Calculated properties

compound  symmetry  functional  result
Sc3IrZn3Ge2  P-62m  PBEsol + spin-orbit coupling  Drude plasma frequency in the a direction 3.1 eV; ωp (E ∥ c) 2.9 eV
CaGe  Cmcm  r²SCAN  plasma frequency 3.0 eV; square root of the mean-square Fermi velocity 0.51 ×10⁶ m/s; electron–phonon coupling-weighted log-average phonon energy ħω_log 16 meV; α²F(ω)/ω-weighted RMS phonon energy 19 meV; λ⟨ω²⟩ 95 meV²; energy below which phonons contribute 50% of the EPC constant λ 18 meV
MoB3  R-3m  r²SCAN  plasma frequency 3.0 eV; square root of the mean-square Fermi velocity 0.53 ×10⁶ m/s; electron–phonon coupling-weighted log-average phonon energy ħω_log 48 meV; α²F(ω)/ω-weighted RMS phonon energy 65 meV; λ⟨ω²⟩ 1000 meV²; energy below which phonons contribute 50% of the EPC constant λ 54 meV
Tb₂Pd₂In  P4/mbm  r²SCAN  Drude plasma frequency in the a direction 3.4 eV; ωp (E ∥ c) 4.4 eV